First-principles data

Crystal & Symmetry & Case & Theory & Total aluminum spin population [electrons] & Total nitrogen spin population [electrons] & Total zirconium spin population [electrons] \\
\hline
wurtzite AlN & P63mc & Zr on Al's site next to a vacancy of Al, charge -1, spin 1/2, about C1 symmetry & HSE06 hybrid DFT & 0.01 & 0.99 & 0.00 \\